DFT results

According to r²SCAN, Mn4Al11 (space group #2) has an elastic shear modulus of 79 GPa and a tensile modulus of 184 GPa.